1. WSSe, 2D sheet, uniaxially strained in-plane by +3%, normal to a shortest lattice vector: revPBE calculated minimum vertical band gap 1.430 eV